DFT results

monoclinic CaInAlCl2F4 (space group #5) by DFT-LDA → V/N 19 Å3/atom